{"compound": "CaBiS2Br", "space_group": "C2/m", "system": "(110) surface, 7.7 Å film", "method": "PET-MAD-S 1.6+D3(BJ) (machine-learned potential)", "specific surface energy [J/m^2]": 0.5}
{"compound": "monoclinic TaPt2SSe5", "space_group": "Cm", "system": "neutral vacancy on the tantalum sublattice (V_Ta), 36 atoms per supercell", "method": "r2SCAN+rVV10", "density of states N(E) averaged over approximately EF ± 0.4 eV [states/eV per atom]": 0.194}
{"compound": "tetragonal Sc9HfAl2", "space_group": "P4/mmm", "system": "neutral aluminum interstitial (Al_i), 24-atom supercell, referenced to the pure elements", "method": "DFT-PBEsol", "formation energy [eV]": 2.0}
{"compound": "rhombohedral BaSrBi2NiTe2O12", "space_group": "R3", "method": "DFT-HSE06", "highest spin moment of any atom [Bohr magnetons]": 1.756, "E_mix (ref. Ba2Bi2NiTe2O12 and Sr2Bi2NiTe2O12, both R-3) [meV/atom]": 3.617}
{"compound": "Ag4ZnIn2", "space_group": "C2/m", "system": "(100) surface, 17.4 Å film", "method": "optB88-vdW", "remark": "doubtful", "workfunction [eV]": 4.2}
{"compound": "tetragonal TaRuCu2", "space_group": "I4/mmm", "system": "(100) slab, slab thickness = 7.3 Å", "method": "DFT-HSE06", "workfunction [eV]": 4.5}
{"compound": "rhombohedral FrPbF3", "space_group": "R3c", "system": "neutral vacancy on the francium sublattice (V_Fr), 30 atoms per supercell", "method": "DFT-HSE06", "theoretical maximum gap around the Fermi energy [eV]": 3.287, "theoretical ε(lowest unoccupied) − ε(highest occupied) [eV]": 0.000}
{"compound": "monoclinic CsFeI4", "space_group": "P21/c", "system": "tellurium-for-iodine substitution (Te_I) (site 4 of 4), 1/16 substitution", "method": "DFT-HSE06", "remark": "not the ground state", "theoretical maximum gap around the Fermi energy [eV]": 0.920, "theoretical ε(lowest unoccupied) − ε(highest occupied) [eV]": 0.920, "total magnetization of the cell [Bohr magnetons]": 19, "highest spin moment of any atom [Bohr magnetons]": 3.846}
{"compound": "cubic Cs2KIrH6", "space_group": "Fm-3m", "method": "DFT (LDA)", "electron effective mass [m0]": 0.77}
{"compound": "monoclinic Mg3CdZn3O7", "space_group": "Cm", "system": "neutral vacancy on the zinc sublattice (V_Zn) (site 2 of 3), 28-atom supercell, referenced to the pure elements", "method": "DFT-r2SCAN", "formation energy [eV]": 6.2}
{"compound": "monoclinic Ca2In2Bi3", "space_group": "C2/m", "system": "(110) slab, slab thickness = 8.7 Å", "method": "DFT-PBEsol", "workfunction [eV]": 3.5}
{"compound": "orthorhombic VPt2Pd6", "space_group": "Fmmm", "system": "(100) slab, slab thickness = 7.7 Å", "method": "r2SCAN+SOC", "remark": "doubtful: it includes the strain energy of another functional's geometry", "specific surface energy [J/m^2]": 2.0}
{"compound": "Mn6Co5Ni", "space_group": "Immm", "system": "(001) surface, 6.0 Å film", "method": "DFT-PBEsol", "specific surface energy [J/m^2]": 2.8}
{"compound": "tetragonal La3Ta2N6", "space_group": "I4/mmm", "system": "(101) slab, slab thickness = 11.9 Å", "method": "r2SCAN+SOC", "remark": "doubtful: it includes the strain energy of another functional's geometry", "specific surface energy [J/m^2]": 1.3}
{"compound": "cubic antiperovskite Ba3SnO", "system": "phosphorus-for-oxygen substitution (P_O), 1/8 substitution", "method": "DFT-r2SCAN", "remark": "doubtful", "substitution energy [eV]": 4.6}
{"compound": "orthorhombic Fe3Pt13", "space_group": "Amm2", "system": "neutral vacancy on the platinum sublattice (V_Pt) (site 4 of 7), 32 atoms per supercell", "method": "DFT-r2SCAN", "density of states N(E) averaged over approximately EF ± 0.4 eV [states/eV per atom]": 0.847, "spin polarization P close to the Fermi level [%]": -22.82, "total magnetization of the cell [Bohr magnetons]": 29.1, "highest spin moment of any atom [Bohr magnetons]": 3.439}
{"compound": "trigonal FeNiAs", "space_group": "P31m", "method": "DFT-PBEsol", "remark": "not the ground state", "density of states N(E) averaged over approximately EF ± 0.4 eV [states/eV per atom]": 0.804, "spin polarization P close to the Fermi level [%]": -51.45, "highest spin moment of any atom [Bohr magnetons]": 1.536}
{"compound": "Ti3AuC", "space_group": "Pm-3m", "system": "neutral Au interstitial, 40-atom cell, from the pure elements", "method": "DFT-PBEsol", "formation energy [eV]": 3.2}
{"compound": "hexagonal Ta4AuSiC2", "space_group": "P-6m2", "method": "DFT-r2SCAN", "cell volume per atom [Å3/atom]": 14}
{"compound": "tetragonal Ba2Pd4SnSb3", "space_group": "P-4m2", "system": "neutral vacancy on the antimony sublattice (V_Sb) (4-fold site), 30-atom supercell, referenced to the pure elements", "method": "r2SCAN+SOC", "remark": "doubtful: it includes the strain energy of another functional's geometry", "formation energy [eV]": 1.9}
{"compound": "monoclinic Cd3Zn4O7", "space_group": "Cm", "system": "neutral antisite cadmium on the zinc sublattice (Cd_Zn) (site 1 of 4), 28 atoms per supercell", "method": "DD-r2SCANH", "theoretical maximum gap around the Fermi energy [eV]": 1.808, "theoretical ε(lowest unoccupied) − ε(highest occupied) [eV]": 1.808}
{"compound": "tetragonal Nb14WZn", "space_group": "P4/mmm", "system": "neutral antisite tungsten on the niobium sublattice (W_Nb) (site 1 of 5), 32 atoms per supercell", "method": "DFT-r2SCAN", "average outward displacement of the defect's nearest neighbors [Å]": -0.026, "maximum change in position of a host atom [Å]": 0.026}
{"compound": "W2C", "space_group": "P-31m", "system": "(11-20) surface, 5.2 Å film", "method": "HSEsol", "density of states N(E) averaged over approximately EF ± 0.2 eV [states/eV per atom]": 0.298}
{"compound": "Zr3Pt2PdZn3", "space_group": "P-62m", "system": "(10-10) surface, 18.6 Å film", "method": "DFT-r2SCAN", "specific surface energy [J/m^2]": 2.1}
{"compound": "hexagonal LiO", "space_group": "P63/mmc", "system": "beryllium-for-lithium substitution (Be_Li) (site 2 of 2), 1/16 substitution", "method": "r2SCAN+D4", "total magnetization of the cell [Bohr magnetons]": 1, "highest spin moment of any atom [Bohr magnetons]": 0.406}
{"compound": "orthorhombic ZrNb2C3", "space_group": "Immm", "system": "(010) slab, slab thickness = 6.8 Å", "method": "DFT-HSE06", "remark": "doubtful: it includes the strain energy of another functional's geometry", "specific surface energy [J/m^2]": 1.6}
{"compound": "tetragonal CaSc4Ni5", "space_group": "P4/mmm", "system": "(101) slab, slab thickness = 12.4 Å", "method": "DFT-HSE06", "theoretical band gap [eV]": 0.0}
{"compound": "hexagonal Zr5Pb3Sb", "space_group": "P63/mcm", "system": "neutral vacancy on the zirconium sublattice (V_Zr) (7-fold site), 36 atoms per supercell", "method": "DFT-PBEsol", "density of states N(E) averaged over approximately EF ± 0.4 eV [states/eV per atom]": 0.604}
{"compound": "Ca4Ir", "space_group": "I41/amd", "system": "Ni substituting for Ir, 1 in 6", "method": "DFT-HSE06", "substitution energy [eV]": 1.1}
{"compound": "tetragonal K2TiSnO6", "space_group": "P4mm", "system": "lead-for-tin substitution (Pb_Sn), 1/4 substitution", "method": "DFT-PBEsol", "density of states N(E) averaged over approximately EF ± 0.4 eV [states/eV per atom]": 0.675, "spin polarization P close to the Fermi level [%]": -44.64, "total magnetization of the cell [Bohr magnetons]": 7.784, "highest spin moment of any atom [Bohr magnetons]": 0.450}
{"compound": "rhombohedral Pd3Ni4", "space_group": "R3m", "method": "DFT-r2SCAN", "net magnetic moment μ [μ_B/atom]": 0.6}
{"compound": "tetragonal NbPd2", "space_group": "I4/mmm", "system": "(110) slab, slab thickness = 4.7 Å", "method": "SCAN+rVV10", "remark": "doubtful: it includes the strain energy of another functional's geometry", "specific surface energy [J/m^2]": 2.0}